Simulation summary

8-formula-unit BaTiO3 perovskite supercell with 7 Zr substituted for Ti, one special quasirandom structure, stress-free; DFT (PBEsol) (remark: not checked against measurements); ΔEf w.r.t. 0.125 BaTiO3 + 0.875 BaZrO3 (both perovskite) 29.0 meV per formula unit